Computed values

P4mm BaTiO3(001) ferroelectric capacitor with RuO2-terminated SrRuO3(001) top and bottom electrodes in short circuit, 17 cation planes thick, ending in BaO, cubic perovskite SrRuO3 strained to fit the film, abrupt single-domain model, with Pb in place of all the outermost cations at its top interface, at the top electrode | LDA on r²SCAN+rVV10 geometries (remark: the same calculation in r2SCAN+rVV10 missed its lab check; sensitive to spin; a band edge may be pinned at the Fermi level; a band edge is near the Fermi level in r2SCAN+rVV10, so carriers may spill into the film; includes any change in the interface's bonding) | n-type SBH difference between polarization states (away from minus toward the electrode) 0.53 eV
a shorted capacitor of wurtzite Al0.67Sc0.33N (0001) between N-ended NbN(111) electrodes, 8 cation planes thick, ordered alloy with zigzag chains of the rarer cation, rock-salt NbN strained to fit the film, abrupt single-domain model | PBEsol with a finer k-mesh on r²SCAN+rVV10 geometries (remark: the same calculation in r2SCAN+rVV10 missed its lab check; the electrode is strained by up to 5.0%; an electrode reconstructed; includes any change in the interface's bonding) | n-type SBH difference between polarization states (away from minus toward the electrode) 0.11 eV
(0001)-oriented wurtzite-type Al0.67Sc0.33N between Hf(0001) electrodes at zero bias, 8 cation planes thick, ordered alloy with zigzag chains of the rarer cation, hcp Hf strained to fit the film, single domain | LDA on r²SCAN+rVV10 geometries (remark: the same calculation in r2SCAN+rVV10 missed its lab check; an interface reacted; a band edge is near the Fermi level in r2SCAN+rVV10, so carriers may spill into the film; includes any change in the interface's bonding) | n-type SBH difference between polarization states (away from minus toward the electrode) -0.66 eV
a shorted capacitor of polar (Pca21) Hf0.5Zr0.5O2 (001) between W(110) electrodes, 10 cation planes thick, ordered alloy, bcc W strained to fit the film, abrupt single-domain model, polarization counted from cubic fluorite | LDA on r²SCAN+rVV10 geometries (remark: the same calculation in r2SCAN+rVV10 missed its lab check; includes any change in the interface's bonding) | n-type SBH difference between polarization states (away from minus toward the electrode) -0.32 eV
CoAl(001)/BaTiO3(001)/CoAl(001) capacitor (P4mm film, Co-terminated electrodes) under short-circuit boundary conditions, 17 cation planes thick, ending in BaO, CsCl-type CoAl strained to fit the film, abrupt single-domain model | spin-polarized r²SCAN+rVV10 on geometries relaxed without spin (remark: the same calculation in r2SCAN+rVV10 missed its lab check; sensitive to spin; carriers spilled into the film in r2SCAN+rVV10, so barriers and fields reflect a pinned band edge, not the interface; includes any change in the interface's bonding) | n-type SBH difference between polarization states (away from minus toward the electrode) 0.31 eV
a shorted capacitor of polar (Pca21) Hf0.5Zr0.5O2 (111) between Ru(0001) electrodes, 8 cation planes thick, ordered alloy, hcp Ru strained to fit the film, abrupt single-domain model, polarization counted from cubic fluorite | TASK on r²SCAN+rVV10 geometries (remark: the same calculation in r2SCAN+rVV10 missed its lab check; includes any change in the interface's bonding) | n-type SBH difference between polarization states (away from minus toward the electrode) -0.24 eV
a shorted capacitor of wurtzite AlN (0001) between Al(001) electrodes, 8 cation planes thick, fcc Al strained to fit the film, abrupt single-domain model | PBEsol with a finer k-mesh on r²SCAN+rVV10 geometries (remark: the same calculation in r2SCAN+rVV10 missed its lab check; an electrode reconstructed; includes any change in the interface's bonding) | n-type SBH difference between polarization states (away from minus toward the electrode) -0.02 eV
a shorted capacitor of polar (Pca21) Hf0.5Zr0.5O2 (001) between CoAl(110) electrodes, 8 cation planes thick, ordered alloy, CsCl-type CoAl strained to fit the film, abrupt single-domain model, polarization counted from cubic fluorite | PBEsol with a finer k-mesh on r²SCAN+rVV10 geometries (remark: the same calculation in r2SCAN+rVV10 missed its lab check; the electrode is strained by up to 6.9%; sensitive to spin; includes any change in the interface's bonding) | n-type SBH difference between polarization states (away from minus toward the electrode) -0.77 eV
(0001)-oriented wurtzite Al0.67Sc0.33N between short-circuited titanium-terminated TiN(111) electrodes, 8 cation planes thick, ordered alloy with zigzag chains of the rarer cation, rock-salt TiN strained to fit the film, abrupt single-domain model | TASK on r²SCAN+rVV10 geometries (remark: the same calculation in r2SCAN+rVV10 missed its lab check; the electrode is strained by up to 5.6%; includes any change in the interface's bonding) | n-type SBH difference between polarization states (away from minus toward the electrode) -1.12 eV
wurtzite Al0.75Sc0.25N(0001) capacitor with short-circuited Cr(111) electrodes, 8 cation planes thick, ordered alloy with zigzag chains of the rarer cation, bcc Cr strained to fit the film, abrupt single-domain model | LDA on r²SCAN+rVV10 geometries (remark: the same calculation in r2SCAN+rVV10 missed its lab check; the electrode is strained by up to 7.1%; an electrode reconstructed; sensitive to spin; includes any change in the interface's bonding) | n-type SBH difference between polarization states (away from minus toward the electrode) -0.03 eV
P4mm BaTiO3(001) ferroelectric capacitor with NiO2-terminated LaNiO3(001) top and bottom electrodes in short circuit, 17 cation planes thick, ending in BaO, cubic perovskite LaNiO3 strained to fit the film, abrupt single-domain model | RPBE on r²SCAN+rVV10 geometries (remark: the same calculation in r2SCAN+rVV10 missed its lab check; sensitive to spin; a band edge is near the Fermi level in r2SCAN+rVV10, so carriers may spill into the film; includes any change in the interface's bonding) | n-type SBH difference between polarization states (away from minus toward the electrode) 0.57 eV
(0001)-oriented wurtzite Al0.67Sc0.33N between short-circuited nitrogen-terminated HfN(111) electrodes, 8 cation planes thick, ordered alloy with zigzag chains of the rarer cation, rock-salt HfN strained to fit the film, abrupt single-domain model | TASK on r²SCAN+rVV10 geometries (remark: the same calculation in r2SCAN+rVV10 missed its lab check; an electrode reconstructed; includes any change in the interface's bonding) | n-type SBH difference between polarization states (away from minus toward the electrode) 0.93 eV
a shorted capacitor of tetragonal (P4mm) PbTiO3 (001) between MoO2-ended SrMoO3(001) electrodes, 17 cation planes thick, ending in PbO, cubic perovskite SrMoO3 strained to fit the film, abrupt single-domain model | PBEsol on r²SCAN+rVV10 geometries (remark: the same calculation in r2SCAN+rVV10 missed its lab check; sensitive to the k-mesh; carriers spilled into the film in r2SCAN+rVV10, so barriers and fields reflect a pinned band edge, not the interface; includes any change in the interface's bonding) | n-type SBH difference between polarization states (away from minus toward the electrode) 0.84 eV
wurtzite Al0.67Sc0.33N(0001) capacitor with short-circuited Pt(111) electrodes, 8 cation planes thick, ordered alloy with zigzag chains of the rarer cation, fcc Pt strained to fit the film, single domain, with 1 N added for each outermost cation at its top interface, at the bottom electrode | RPBE on r²SCAN+rVV10 geometries (remark: the same calculation in r2SCAN+rVV10 missed its lab check; an interface reacted; includes any change in the interface's bonding) | n-type SBH difference between polarization states (away from minus toward the electrode) -0.34 eV
MFM capacitor at 0 V (ferroelectric: tetragonal P4mm KNbO3 (001), both electrodes: Pt (001)), 17 cation planes thick, ending in KO, fcc Pt strained to fit the film, abrupt single-domain model | RPBE on r²SCAN+rVV10 geometries (remark: the same calculation in r2SCAN+rVV10 missed its lab check; a band edge may be pinned at the Fermi level; includes any change in the interface's bonding) | n-type SBH difference between polarization states (away from minus toward the electrode) 0.78 eV
a shorted capacitor of polar (Pca21) ZrO2 (001) between Ti-ended TiN(111) electrodes, 8 cation planes thick, rock-salt TiN strained to fit the film, abrupt single-domain model, polarization counted from cubic fluorite | spin-polarized r²SCAN+rVV10 on geometries relaxed without spin (remark: the same calculation in r2SCAN+rVV10 missed its lab check; a band edge is near the Fermi level in r2SCAN+rVV10, so carriers may spill into the film; includes any change in the interface's bonding) | n-type SBH difference between polarization states (away from minus toward the electrode) 0.57 eV
(0001)-oriented wurtzite ZnO between short-circuited oxygen-terminated RuO2(101) electrodes, 8 cation planes thick, rutile RuO2 strained to fit the film, abrupt single-domain model | LDA on r²SCAN+rVV10 geometries (remark: the same calculation in r2SCAN+rVV10 missed its lab check; carriers spilled into the film in r2SCAN+rVV10, so barriers and fields reflect a pinned band edge, not the interface; includes any change in the interface's bonding) | n-type SBH difference between polarization states (away from minus toward the electrode) 1.08 eV
wurtzite AlN(0001) capacitor with short-circuited Au(111) electrodes, 8 cation planes thick, fcc Au strained to fit the film, abrupt single-domain model | LDA on r²SCAN+rVV10 geometries (remark: the same calculation in r2SCAN+rVV10 missed its lab check; the electrode is strained by up to 6.6%; includes any change in the interface's bonding) | n-type SBH difference between polarization states (away from minus toward the electrode) 1.06 eV
wurtzite Al0.75Sc0.25N(0001) capacitor with short-circuited Ni(111) electrodes, 8 cation planes thick, ordered alloy with zigzag chains of the rarer cation, fcc Ni strained to fit the film, abrupt single-domain model | PBEsol with a finer k-mesh on r²SCAN+rVV10 geometries (remark: the same calculation in r2SCAN+rVV10 missed its lab check; includes any change in the interface's bonding) | n-type SBH difference between polarization states (away from minus toward the electrode) -0.28 eV
wurtzite Al0.67Sc0.33N(0001) capacitor with short-circuited Al(111) electrodes, 8 cation planes thick, ordered alloy with zigzag chains of the rarer cation, fcc Al strained to fit the film, abrupt single-domain model, with 1/3 F added for each outermost cation at its top interface, at the bottom electrode | r²SCAN+rVV10 (remark: this method missed its lab check; an electrode reconstructed; includes any change in the interface's bonding) | n-type SBH difference between polarization states (away from minus toward the electrode) -0.25 eV | switching-induced shift of the electron injection barrier, extrapolated to a thick film (P away from minus toward the electrode) -0.26 eV | effective charge-screening length l_eff -0.011 angstrom
a shorted capacitor of wurtzite Al0.75Sc0.25N (0001) between Zr-ended ZrB2(0001) electrodes, 8 cation planes thick, ordered alloy with zigzag chains of the rarer cation, AlB2-type ZrB2 strained to fit the film, abrupt single-domain model | LDA on r²SCAN+rVV10 geometries (remark: the same calculation in r2SCAN+rVV10 missed its lab check; carriers spilled into the film in r2SCAN+rVV10, so barriers and fields reflect a pinned band edge, not the interface; includes any change in the interface's bonding) | n-type SBH difference between polarization states (away from minus toward the electrode) -1.73 eV
ferroelectric Pca2_1 Hf0.5Zr0.5O2(001) film sandwiched between Mo(110) electrodes under short-circuit conditions, 8 cation planes thick, ordered alloy, bcc Mo strained to fit the film, abrupt single-domain model, polarization counted from cubic fluorite, with 1/6 O removed for each outermost cation at its top interface, at the bottom electrode | PBEsol with a finer k-mesh on r²SCAN+rVV10 geometries (remark: the same calculation in r2SCAN+rVV10 missed its lab check; includes any change in the interface's bonding) | n-type SBH difference between polarization states (away from minus toward the electrode) 0.21 eV
a shorted capacitor of tetragonal (P4mm) PbTiO3 (001) between Co-ended CoAl(001) electrodes, 17 cation planes thick, ending in PbO, CsCl-type CoAl strained to fit the film, abrupt single-domain model | r²SCAN+rVV10 (remark: this method missed its lab check; sensitive to spin; carriers spilled into the film in r2SCAN+rVV10, so barriers and fields reflect a pinned band edge, not the interface; includes any change in the interface's bonding) | n-type SBH difference between polarization states (away from minus toward the electrode) 0.79 eV | switching-induced shift of the electron injection barrier, extrapolated to a thick film (P away from minus toward the electrode) 0.89 eV | effective charge-screening length l_eff 0.043 angstrom
wurtzite AlN(0001) capacitor with short-circuited Mo(110) electrodes, 10 cation planes thick, bcc Mo strained to fit the film, abrupt single-domain model | TASK on r²SCAN+rVV10 geometries (remark: the same calculation in r2SCAN+rVV10 missed its lab check; includes any change in the interface's bonding) | n-type SBH difference between polarization states (away from minus toward the electrode) -0.69 eV